{"compound": "trigonal NaRhS2", "space_group": "P-3m1, #164", "method": "HSE12s", "me* [m_0]": 0.40}
{"compound": "3R-YCuO2", "system": "Nb at the Cu position, doped with 25% niobium", "method": "PBEsol+SOC", "remark": "doubtful: the cells may differ in a second way, such as a distortion that only some of them made, so their differences needn't come from the stated change", "largest local magnetic moment (spin contribution) [Bohr magnetons]": 1.271}
{"compound": "tetragonal YPd7Si2", "space_group": "I4/mmm, #139", "method": "SevenNet-l3i5 (machine-learned potential)", "average volume per atom [Å³/atom]": 16.6}
{"compound": "tetragonal BaCaPt", "space_group": "P4/nmm, #129", "system": "(101)-oriented surface, film thickness 12.2 Å", "method": "r²SCAN+SOC", "work function φ [eV]": 2.96}
{"compound": "tetragonal TiNi4Al5", "space_group": "P4/mmm, #123", "system": "(110)-oriented surface, film thickness 6.0 Å", "method": "PBEsol", "specific surface energy [J m⁻²]": 1.85}
{"compound": "tetragonal CaPdCuGa2", "space_group": "I-4m2, #119", "method": "PBEsol", "bulk modulus K [GPa]": 77}
{"compound": "2H-BaNiO3", "space_group": "P6_3/mmc, #194", "system": "Re at the Ni position, 1 out of 6", "method": "PBEsol+U", "calculated largest gap near EF [eV]": 1.425, "calculated energy gap between occupied and unoccupied states [eV]": 0.000}
{"compound": "trigonal ScAl2N3", "space_group": "P3m1, #156", "system": "neutral N vacancy defect (site 6 of 6), 48-atom supercell", "method": "r²SCAN", "remark": "doubtful: the moment doesn't fit the electron count, so bands are partly filled on this k-mesh", "total spin magnetic moment of the cell [Bohr magnetons]": 0.625, "largest local magnetic moment (spin contribution) [Bohr magnetons]": 0.027}